Crystal	Space group	Theory	Density [g/cm³]	Lattice constant a [Å]	Lattice constant c [Å]	Mean distance from Ag to its 14 nearest neighbours [Å]	Mean distance from Au to its 14 nearest neighbours [Å]
Zn₄AuAgZr₆	I4/mmm, #139	DFT-PBEsol	8.465	4.343	23.16	3.138	3.138